formula & symmetry & case & theory & remark & surface formation energy [J/m²] \\
\hline
LaSbO4(001) surface & C2/c & 4.1 Å film & DFT-r2SCAN & - & 0.8 \\
cesium barium cadmium oxide (Cs2BaCd2O4) & C2/m & (010)-oriented surface, 4.0 Å film & SevenNet-l3i5 (machine-learned potential) & - & 0.3 \\
rubidium lithium yttrium chloride (RbLi2YCl6) & R-3 & (11-20)-oriented surface, 6.5 Å film & DFT-PBEsol & - & 0.2 \\
hafnium tantalum silicide (Hf2Ta3Si4) & P21/c & (010)-oriented surface, 10.2 Å film & HISS & doubtful: it includes the strain energy of another functional's geometry & 2.8 \\